A surface Ir atom (bonded to 9 Ir, and to Zr of the adsorbate; level with the adsorbate-free surface's top heavy atom; one of 2 alike) beside intact adsorbed Zr(NMe2)4 on bare Ir(111) surface (surface concentration Γ = 0.98 nm⁻²) was studied in PBEsol ΔSCF on r²SCAN+rVV10 geometries (remark: its lab check passed, but had no case like this), where its BE(Ir 4f7/2) relative to the Fermi edge with single-line experimental calibration equals 60.28 eV and its EB(Ir 4f7/2) − EB(substrate Ir 4f7/2) equals -0.53 eV.